Calculated properties

Task: estimate the r2SCAN+rVV10 result for TlN₂H₆Cl [C2/c, no. 15].
Answer: rms displacement along one axis at 298 K (Tl) 0.221 Å, rms displacement along one axis at 298 K (N) 0.214 Å, rms displacement along one axis at 298 K (H) 0.317 Å and rms displacement along one axis at 298 K (Cl) 0.193 Å

Task: estimate the r2SCAN result for AlNaP₂S₆ [Fdd2, no. 43].
Answer: rms displacement along one axis at 298 K (Na) 0.163 Å, rms displacement along one axis at 298 K (Al) 0.111 Å, rms displacement along one axis at 298 K (P) 0.106 Å and rms displacement along one axis at 298 K (S) 0.122 Å

Q: What does r2SCAN+rVV10 give for SnZnCu₂Te₂Se₂ [C2, no. 5]?
A: The rms displacement along one axis at 298 K (Cu) is 0.132 Å, the rms displacement along one axis at 298 K (Zn) is 0.120 Å, the rms displacement along one axis at 298 K (Sn) is 0.103 Å, the rms displacement along one axis at 298 K (Te) is 0.104 Å and the rms displacement along one axis at 298 K (Se) is 0.105 Å.

Q: What does r2SCAN give for Be₂RbF₅ [C2, no. 5]?
A: The rms displacement along one axis at 298 K (Rb) is 0.150 Å, the rms displacement along one axis at 298 K (Be) is 0.121 Å and the rms displacement along one axis at 298 K (F) is 0.152 Å.

Q: What does r2SCAN+rVV10 give for SnCdSbP [I2₁2₁2₁, no. 24]?
A: The rms displacement along one axis at 298 K (Cd) is 0.137 Å, the rms displacement along one axis at 298 K (Sn) is 0.110 Å, the rms displacement along one axis at 298 K (Sb) is 0.114 Å and the rms displacement along one axis at 298 K (P) is 0.111 Å.

Q: What does r2SCAN give for BaPtP₂O₈ [C2/m, no. 12]?
A: The rms displacement along one axis at 298 K (Ba) is 0.105 Å, the rms displacement along one axis at 298 K (Pt) is 0.061 Å, the rms displacement along one axis at 298 K (P) is 0.068 Å and the rms displacement along one axis at 298 K (O) is 0.097 Å.

Task: estimate the r2SCAN+rVV10 result for In₃AsP₂ [Cc, no. 9].
Answer: rms displacement along one axis at 298 K (In) 0.104 Å, rms displacement along one axis at 298 K (As) 0.098 Å and rms displacement along one axis at 298 K (P) 0.096 Å

Task: estimate the r2SCAN+rVV10 result for InBiAg₂S₄ [Pmn2₁, no. 31].
Answer: rms displacement along one axis at 298 K (Ag) 0.198 Å, rms displacement along one axis at 298 K (Bi) 0.158 Å, rms displacement along one axis at 298 K (In) 0.146 Å and rms displacement along one axis at 298 K (S) 0.153 Å

Task: estimate the r2SCAN result for alpha-Pb3V2O8 [C2].
Answer: rms displacement along one axis at 298 K (Pb) 0.127 Å, rms displacement along one axis at 298 K (V) 0.096 Å and rms displacement along one axis at 298 K (O) 0.129 Å

Task: estimate the r2SCAN+rVV10 result for C₂H₈Cl₂MnN₄O₂ [Iba2, no. 45].
Answer: rms displacement along one axis at 298 K (Mn) 0.131 Å, rms displacement along one axis at 298 K (C) 0.137 Å, rms displacement along one axis at 298 K (O) 0.149 Å, rms displacement along one axis at 298 K (N) 0.177 Å, rms displacement along one axis at 298 K (H) 0.222 Å and rms displacement along one axis at 298 K (Cl) 0.141 Å

Task: estimate the r2SCAN result for KPtIO6 [P312].
Answer: rms displacement along one axis at 298 K (K) 0.125 Å, rms displacement along one axis at 298 K (Pt) 0.072 Å, rms displacement along one axis at 298 K (I) 0.073 Å and rms displacement along one axis at 298 K (O) 0.095 Å

Q: What does r2SCAN give for InScZnF₆ [P312, no. 149]?
A: The rms displacement along one axis at 298 K (Zn) is 0.139 Å, the rms displacement along one axis at 298 K (Sc) is 0.132 Å, the rms displacement along one axis at 298 K (In) is 0.196 Å and the rms displacement along one axis at 298 K (F) is 0.170 Å.

Task: estimate the r2SCAN result for Nb₄MgO₁₀ [P1, no. 1].
Answer: rms displacement along one axis at 298 K (Mg) 0.076 Å, rms displacement along one axis at 298 K (Nb) 0.058 Å and rms displacement along one axis at 298 K (O) 0.077 Å

Task: estimate the r2SCAN+rVV10 result for InLaBa₂S₅ [Cmc2₁, no. 36].
Answer: rms displacement along one axis at 298 K (Ba) 0.104 Å, rms displacement along one axis at 298 K (La) 0.097 Å, rms displacement along one axis at 298 K (In) 0.126 Å and rms displacement along one axis at 298 K (S) 0.106 Å

Q: What does r2SCAN give for K₂La(NO₃)₅·2H₂O [Fdd2, no. 43]?
A: The rms displacement along one axis at 298 K (K) is 0.171 Å, the rms displacement along one axis at 298 K (La) is 0.121 Å, the rms displacement along one axis at 298 K (N) is 0.149 Å, the rms displacement along one axis at 298 K (H) is 0.204 Å and the rms displacement along one axis at 298 K (O) is 0.174 Å.

Task: estimate the r2SCAN result for Al4GeS7 [Pmn21].
Answer: rms displacement along one axis at 298 K (Al) 0.108 Å, rms displacement along one axis at 298 K (Ge) 0.126 Å and rms displacement along one axis at 298 K (S) 0.142 Å